Simulation summary

Q: What does HSE03 give for Na3As-type Li3P (under biaxial strain of +1% in the (0001) plane)?
A: The theoretical band gap is 1.21 eV.